DFT results

Q: What does r2SCAN+rVV10 give for scheelite EuAsO4?
A: The calculated electronic band gap is 0.6 eV.

Q: What does r2SCAN meta-GGA give for orthorhombic YMnFe2Co2 (Imm2)?
A: The calculated density is 7.17 g/cm³, the formation energy with respect to competing phases is 75 meV/atom, the cohesive energy E_c is 4.45 eV per atom and the electronic DOS g(E_F) is 0.35 per eV per atom.

Q: What does r2SCANh give for tetragonal ordered CuGa0.5Al0.5S2 (P-4m2)?
A: The calculated min. direct gap is 2.04 eV and the calculated density is 3.96 g/cm³.

Task: estimate the derived from the filling of voids (a learned potential's choice of filling) result for rhombohedral CaMn(BO3)2 (R-3) (element: Li).
Answer: gravimetric capacity when filled with Li 122 mAh/g

Q: What does DFT (PBE) give for Ba2PdCl2 (P-3m1)?
A: The ΔE_f is -1.7 eV per atom.

Q: What does PBE+U give for Ca2Ni3F12 (R-3) (remark: the magnetic order is undecided)?
A: The net spin moment is 0.2 Bohr magnetons per atom.

Task: estimate the r2SCAN meta-GGA result for hexagonal RbLu2F7 (P63/m).
Answer: net spin moment 0.0 Bohr magnetons per atom

Task: estimate the G0W0 with the Wannier-Mott model (from r2SCAN) result for chalcopyrite AgAlS2.
Answer: G0W0-BSE energy of the first direct exciton 3.40 eV

Q: What does r2SCAN meta-GGA give for tetragonal LiSrBiS (P4/nmm) (spin-unpolarized)?
A: The calculated density is 5.53 g/cm³, the cohesive energy E_c is 3.45 eV per atom and the electronic DOS g(E_F) is 0.10 per eV per atom.

Q: What does HSE06 hybrid DFT give for trigonal Hf2CO2 (P-3m1)?
A: The calculated electronic band gap is 1.6 eV.

Task: estimate the r2SCAN+U result for monoclinic Tl2AgVCl6 (C2/m).
Answer: net spin moment 0.0 Bohr magnetons per atom

Task: estimate the r2SCAN meta-GGA result for tetragonal NaB5C (P4/mmm).
Answer: volume per atom 10 Å^3/atom